With r2SCAN on r2SCAN+rVV10 geometries, we obtain for a C atom (bonded to 3 H and C; 2.4 Å above the adsorbate-free surface's top heavy atom; one of 2 alike) of intact adsorbed AlEt3 on clean (101̄0)-oriented AlN surface (coverage 1.08 per nm²) (remark: partly dissociated, with a bond stretched by over 18%; at best metastable, as a reacted form is lower) a ground-state Bader charge of C of -0.02 e, an atoms-in-molecules (AIM) charge on C with the core vacancy present and its charge counted of -1.11 e, a screening electrons gained by the adsorbate with the core hole (Bader count, which overstates charge transfer) of 0.15 and a difference between the highest and lowest initial-state C 1s shifts of like atoms of 0.13 eV. With r2SCAN on r2SCAN+rVV10 geometries, we obtain for a C atom (bonded to 3 C) of intact adsorbed Pt(MeCp)Me3 on pristine β-Si₃N₄(0001) (coverage 0.67 per nm²) (remark: the surface is metastable, as it has a lower form; partly dissociated, with a bond stretched by over 18%; at best metastable, as a reacted form is lower) a ground-state Bader charge of C of -0.07 e, an atoms-in-molecules (AIM) charge on C with the core vacancy present and its charge counted of -1.21 e and a screening electrons gained by the adsorbate with the core hole (Bader count, which overstates charge transfer) of 0.20. Calculations on a C atom (in C3H9Si; bonded to 3 H and Si; one of 3 alike) of reacted SiMe3Cl (split into C3H9FSi (with F from the slab, with no bond to the surface) and Cl (on Ga)) on GaN(10-10), with one F on each top Ga and one H on each top N (coverage 1.01 per nm²) with r2SCAN on r2SCAN+rVV10 geometries (remark: other products may be lower) yield a ground-state Bader charge of C of -0.76 e, an atoms-in-molecules (AIM) charge on C with the core vacancy present and its charge counted of -1.42 e, a screening electrons gained by the adsorbate with the core hole (Bader count, which overstates charge transfer) of 0.11 and a difference between the highest and lowest initial-state C 1s shifts of like atoms of 0.16 eV. Calculations on a C atom (in a molecule with no bond to the surface; bonded to 2 C and 2 Co) of intact adsorbed dicobalt hexacarbonyl tert-butylacetylene on (0001)-oriented α-Al₂O₃ with its surface hydroxylated to 15.3 bridging OH per nm² (coverage 0.73 per nm²) with r2SCAN on r2SCAN+rVV10 geometries yield a ground-state Bader charge of C of -0.23 e, an atoms-in-molecules (AIM) charge on C with the core vacancy present and its charge counted of -1.22 e and a screening electrons gained by the adsorbate with the core hole (Bader count, which overstates charge transfer) of 0.07. With r2SCAN on r2SCAN+rVV10 geometries, we obtain for a C atom (in C2H5; bonded to 3 H and C) of the adsorbed product of the step ZnEt2 → ZnEt* + Et* on bare Ni(111) (coverage 1.20 per nm²) (remark: the product may have lower forms) a ground-state Bader charge of C of -0.03 e, an atoms-in-molecules (AIM) charge on C with the core vacancy present and its charge counted of -1.08 e and a screening electrons gained by the adsorbate with the core hole (Bader count, which overstates charge transfer) of 0.56. Calculations on a C atom (bonded to 3 F and C; one of 2 alike) of intact adsorbed hexafluoroacetylacetone (enol) on NH₂-, OH- and NH-terminated amorphous Si₂N₂O (1.7, 3.4 and 3.4 per nm², respectively) (coverage 0.85 per nm²) with r2SCAN on r2SCAN+rVV10 geometries (remark: one small patch, and a learned potential made the glass; the surface is metastable, as it has a lower form; at best metastable, as a reacted form is lower) yield a ground-state Bader charge of C of 1.81 e, an atoms-in-molecules (AIM) charge on C with the core vacancy present and its charge counted of 0.85 e, a screening electrons gained by the adsorbate with the core hole (Bader count, which overstates charge transfer) of 0.13 and a difference between the highest and lowest initial-state C 1s shifts of like atoms of 0.10 eV. With r2SCAN meta-GGA, we obtain for C trapped at a vacancy of N in HfN (hafnium nitride) [Fm3̄m] (C next to 6 Hf) a partial charge on carbon from Bader analysis of -2.22 e and a volume of the C atom's Bader basin of 12.9 Å3. With r2SCAN on r2SCAN+rVV10 geometries, we obtain for a C atom (in C11H19O2; bonded to 4 C; one of 2 alike) of reacted 2,2,6,6-tetramethyl-3,5-heptanedione (enol) (split into C11H19O2 (on Mo) and H (on O)) on O-covered Mo(110) (0.50 ML, threefold sites, 2×1) (coverage 0.55 per nm²) (remark: other products may be lower) a ground-state Bader charge of C of 0.10 e, an atoms-in-molecules (AIM) charge on C with the core vacancy present and its charge counted of -0.98 e, a screening electrons gained by the adsorbate with the core hole (Bader count, which overstates charge transfer) of 0.56 and a difference between the highest and lowest initial-state C 1s shifts of like atoms of 0.06 eV.